Simulation summary

We ran r2SCAN molecular dynamics on the recoil ejection of SiF3 from the surface of Si(111) with an on-top H monolayer (one per top Si) plus an additional 2.6 HF per nm² (outward momentum normal to the surface imparted to the entire SiF3 moiety, attached via 1 Si–Si bond with its Si lying 0.65 Å beneath the topmost atom, 1.15 nm² simulation cell, 0 K) (remark: not checked against measurements) and found that its estimated final outward KE of escaped SiF3 following a recoil of 5.535 eV is 0.46 eV and its estimated final outward KE of escaped SiF3 following a recoil of 6.066 eV is 1.39 eV.